Calculated properties

Calculations on Sc₂CdSi₂ (space group P4/mbm) with HSE (remark: without LO-TO splitting) yield a top zone-centre optical mode of 458 1/cm. With HSEsol, we obtain for RuSi2 (space group I4/mcm) (remark: without LO-TO splitting) a top zone-centre optical mode of 442 1/cm. Calculations on ordered BaS₀.₂₅Se₀.₇₅ (space group P4/mmm) with r²SCAN yield a compression modulus of 40 GPa. Calculations on InGa₃Al₂As₆ (space group Pmm2) with GGA-PBEsol yield a calculated energy gap of 0.50 eV. With GGA-PBEsol, we obtain for MgV₂O₆ (magnesium metavanadate) (space group C2/m) a lowest q = 0 optical phonon frequency ν_opt (minus sign if imaginary) of 90.58 1/cm. Calculations on Be₃ZnSe₄ (space group P4̄3m) with GGA-PBEsol yield a formation energy per atom of -0.75 eV atom⁻¹. Calculations on SrMgCu₂Si₂ (space group P3̄m1) with r²SCAN (remark: without LO-TO splitting) yield a top zone-centre optical mode of 306 1/cm. With HSE, we obtain for GaGe2Sb (space group I-42d) a cell volume per atom of 26.2 Å3/atom. Calculations on Sc6Bi4SeS (space group C2/m) with SevenNet-l3i5 (machine-learned potential) yield a S-wave velocity of the polycrystalline material of 2.090 km s⁻¹ and a Debye temperature from elastic constants of 239.8 K. Calculations on ScNbCo₄ (space group F4̄3m) (+2% equibiaxial strain in (110), other strain components zero) with GGA-PBEsol yield a DOS near E_F (about ±0.2 eV) of 1.344 states/eV per atom, a ΔE vs. the undeformed cell of 15.20 meV atom⁻¹ and an avg. in-plane stress (+ = tension) of 9.173 GPa. With HSE, we obtain for Sr₃NbSn₂O₉ (space group P3̄m1) (same cell size and shape as Ba₃NbSn₂O₉) a DOS near E_F (about ±0.4 eV) of 0.131 states/eV per atom. Calculations on B₇N₄As₃ (space group I4̄m2) with PET-OMat-S (machine-learned potential) yield a formation energy per atom of -0.10 eV atom⁻¹.